Simulation summary

r2SCAN run on MgPb2H [No. 164] finished: magnetic moment = 0.00 μB per atom
r²SCAN+rVV10 run on SBrCl3 [Pc] finished: magnetic moment = 0.00 μB per atom
r2SCAN run on Ba2(O2)F2 [No. 12] finished: magnetic moment = 0.00 μB per atom
r²SCAN+rVV10 run on CsTlF2 [No. 225] finished: magnetic moment = 0.00 μB per atom
r²SCAN+rVV10 run on LaNiP [No. 187] finished: magnetic moment = 0.00 μB per atom
r2SCAN run on CaCu2SiSe4 [No. 23] finished: magnetic moment = 0.00 μB per atom
r2SCAN run on Zr6ZnN [No. 148] (remark: the magnetic order is undecided) finished: magnetic moment = 0.15 μB per atom
r2SCAN run on ScTaC2 [No. 227] finished: magnetic moment = 0.00 μB per atom